Computed values

| Formula | Space group | System | Functional | Result |
|---|---|---|---|---|
| AlInGa2N2As2 | Pm | +1.5% biaxial strain in the (001) plane | PET-OMat-S (machine-learned potential) | strain energy 4.465 meV atom⁻¹; average in-plane normal stress (+ tensile, − compressive) 2.598 GPa |
| 2H-tin(IV) sulfide | - | shear strain of +2.25% between the [0001] and [11-20] directions | rVV10 | strain energy 0.378 meV atom⁻¹; shearing stress (τ) 0.228 GPa |
| Li2HfCl6 | R-3 | -3% uniaxial strain along [11-20] | PET-OMat-S+D3(BJ) (machine-learned potential) | strain energy 2.899 meV atom⁻¹; uniaxial stress (tension positive) -1.440 GPa |
| pyrochlore lutetium titanate | Fd-3m | (001) in-plane biaxial strain of -0.5% | PET-OMat-S (machine-learned potential) | strain energy 0.712 meV atom⁻¹; average in-plane normal stress (+ tensile, − compressive) -1.997 GPa |